bare (-111)-oriented monoclinic ZrO2 surface, ordered monolayer of the amine C18H39N (R-NH2 → RNH2*, R = octadecyl) by BEEF-vdW on rev-vdW-DF2 geometries (remark: not checked against measurements; a small difference, which magnifies errors) → reaction energy ΔEr per molecule inserted into the monolayer (from 2.25 to 4.51 molecules/nm², negative if downhill) -1.0 eV
amorphous SiO2 dried to 1.4 free OH per nm², with strained Si atoms exposed, reaction O-H* + Ru(tmm)(CO)3 → O-Ru(CO)3(tmm·H)* (Ru(tmm)(CO)3 = tricarbonyl(trimethylenemethane)ruthenium) at a full inhibitor layer of aniline (bound by aniline → C6H6N* + H*; 1.4 per nm²), less one molecule per cell,, 1.45 nm² cell, gas at 10 Pa by transition-state theory on rev-vdW-DF2//r2SCAN+rVV10 (remark: not checked against measurements; one patch of a glass that a learned potential made; the product can fall back, so it assumes a further step that takes 1 s; the slab has a lower form; with estimated vibrations) → log10 of the net turnover frequency in s⁻¹ at 150 °C, neglecting competing reactions -7.0, log10 of the net turnover frequency in s⁻¹ at 250 °C, neglecting competing reactions -7.3, log10 of the net turnover frequency in s⁻¹ at 350 °C, neglecting competing reactions -8.3
rutile SnO2 in P42/mnm, N-on-O substitution (N_O), in the growth that favours it most, with chemical potentials relative to the elements of -1.03 eV for N and -2.81 eV for O by r2SCAN with HSE06 band edges (remark: not checked against measurements) → formation energy in the 0 charge state with the Fermi level at the valence band maximum 2.82 eV, formation energy in the -1 charge state with the Fermi level at the valence band maximum 5.41 eV, ΔHf (EF = E_VBM + Eg/2) 2.82 eV
the gas-phase ion-pair formation e⁻ + SnH3Br → SnH2Br⁺ + H⁻ + e⁻ by r2SCAN-D4//ωB97X-D3(BJ) (remark: not checked against measurements) → thermochemical threshold Eth(0 K) 10.14 eV
Σ51 (551)[1-10] symmetric tilt grain boundary in diamond-cubic C by r²SCAN (remark: not checked against measurements) → ideal fracture energy referenced to plain, relaxed crystal surfaces 7.57 J m-2, perfect-crystal cleavage energy for the planes of the boundary 10.10 J m-2
clean α-Al2O3(0001) surface, C atom (in CH3; bonded to 3 H, and to Al of the surface; one of 2 alike) of reacted GaMe3 (split into CH3Ga (on O) and 2 × CH3 (on Al)), coverage 0.73 per nm² by HSE06 ΔSCF on r2SCAN+rVV10 geometries (remark: its lab check passed, but had no case like this; other products may be lower) → C 1s XPS binding energy referred to the vacuum level of the surface before adsorption and calibrated to a single measured peak 287.85 eV
perovskite-phase BaZrO3, (001) film at -1% biaxial strain, space group I4/mcm by DD-PBE0 on r2SCAN+rVV10 geometries (remark: not checked against measurements) → calculated Eg 5.12 eV
water attack on cluster-modeled SiO2 (SiF3-OSi(OH)3) with Si-O bond rupture in aqueous solution, 3 further explicit waters, in pure water, associative path by PBE0-D3(BJ)/SMD//B3LYP-D4 (remark: this method missed its lab check; the change with temperature is unreliable) → log10(k_Eyring/s⁻¹) per bond at 80 °C in pure water 7.1, log10(k_Eyring/s⁻¹) per bond at 160 °C in pure water 6.5
bare InP(001)(2×4) mixed-dimer surface, reaction AsH2C(CH3)3(g) → AsHC(CH3)3* + H* (dissociative adsorption; AsHC(CH3)3 goes to the In atom and H to the P atom) at the two atoms of one dimer (bare In and bare P), 2.77 nm² cell by HSE06-D3(BJ)//r2SCAN+rVV10 (remark: r2SCAN+rVV10 missed its lab check on barriers) → energy barrier measured from the adsorbed state 1.14 eV, TS energy vs. separated reactants 0.03 eV, energy barrier of the reverse step 1.32 eV, overall kinetic barrier (largest cumulative energy climb between any state and a later one) 1.14 eV
clean (-111)-oriented monoclinic HfO2 surface, surface Hf atom (bonded to 5 O, and to 2 F of the adsorbate; 0.4 Å below the adsorbate-free surface's top heavy atom) beside reacted XeF2 (split into Xe (on Hf) and 2 × F (on Hf)), coverage 0.76 per nm² by HSE06 ΔSCF on r2SCAN+rVV10 geometries (remark: its lab check passed, but had no case like this; its calibration, in a metal, may not carry over; other products may be lower; less sure for a transition metal in a compound) → Hf 4f7/2 XPS binding energy referred to the vacuum level of the surface before adsorption and calibrated to a single measured peak 21.61 eV
copper atom in place of aluminum at the Σ5 [001](210) symmetric tilt grain boundary in L12 Al3Sc, one solute atom per 1.12 nm² by r²SCAN (remark: not checked against measurements) → ΔW_sep per solute atom (Rice-Wang), solute at the most stable site of either fracture surface, negative for embrittlement 0.68 eV, change in work of separation per unit area (solute at its most stable site on either fracture surface) 0.10 J m-2, surface segregation energy from a substitutional site in bulk Al3Sc, solute at its most stable site on either fracture surface (negative if bound) 0.05 eV
He–Te pair (neutral atoms, isolated), lowest electronic state found, relative to the separate atoms by scalar-relativistic ωB97M-V (remark: not checked against measurements) → energy relative to the separated atoms at R = 1.4 Å 4.061 eV, energy relative to the separated atoms at R = 1.5 Å 2.896 eV, energy relative to the separated atoms at R = 1.6 Å 2.184 eV, energy relative to the separated atoms at R = 1.8 Å 1.490 eV, energy relative to the separated atoms at R = 2 Å 1.151 eV, energy relative to the separated atoms at R = 2.2 Å 0.615 eV
gaseous ZrF4(OH2)⁻, doublet, in loosely held pieces, anion of: aquatetrafluorozirconium by ωB97X-D3(BJ) → Hirshfeld atomic charge of Zr 0.52 e, lowest Hirshfeld (stockholder) charge at any one fluorine centre -0.36 e, most positive Hirshfeld charge on a single F atom -0.34 e, Hirshfeld spin on Zr 0.91, Hirshfeld spin population ρ_spin of each F 0.02
InGaZnO4 in the amorphous phase, O atom (bonded to 2 Ga and 1 Zn at 1.83 to 2.02 Å), defect-free, quenched sample 4 by r2SCAN with semicore states (remark: such values missed their lab check; a learned potential made the glass) → C_Q (e²qQ/h) of ¹⁷O 6.09 MHz
hydroxylated MgO(111) with 13.1 bridging OH groups nm⁻², reaction OH* + aniline → NHPh* + H2O (surface group's replacement), 0.91 nm² cell by ωB97M-V//r2SCAN+rVV10 (remark: not checked against measurements; the product isn't quite the equation's) → reaction energy after desorption of the gaseous product, relative to the separated reactants 0.99 eV, reaction energy to the adsorbed product state, referenced to the separated reactants, before desorption 2.04 eV
a-GaZnO (Ga:Zn = 2:1), Zn atom (bonded to 4 O; 2.40 Å from the defect) at interstitial H (charge -1; as H on metal; nearest metals Zn at 1.6 Å, Zn at 1.7 Å, Zn at 2.4 Å, Zn at 2.8 Å and Ga at 3.5 Å) by r²SCAN (remark: such values missed their lab check; a learned potential made the glass; usually not the lowest form at this charge; includes a lasting rearrangement of the glass) → ⁶⁷Zn quadrupolar coupling constant C_Q 20.6 MHz, quadrupolar asymmetry parameter ηQ 0.53